Computed values

mBEEF predicts that MoReS<sub>4</sub> (molybdenum rhenium sulfide) (P-6m2) (remark: doubtful: the average over energy may be far from the value at the Fermi level itself, and can even change the other way) has a density of states within about 0.2 eV of the Fermi level of 0.491 states/eV per atom.

BLYP+D3(BJ) gives Sb<sub>2</sub>SiZn (Pna2<sub>1</sub>) a computed smallest direct gap of 0.502 eV.

rev-vdW-DF2 predicts that intermetallic Ti<sub>6</sub>PtIn (Pm-3) (under an applied pressure of 6 GPa) has a density of states within about 0.2 eV of the Fermi level of 1.172 states/eV per atom.

OFR2 gives CoPd<sub>3</sub>Ge<sub>2</sub> (cobalt palladium germanide) (P3m1) (remark: doubtful: it includes the strain energy of another functional's geometry) an energy of formation of -0.27 eV/atom.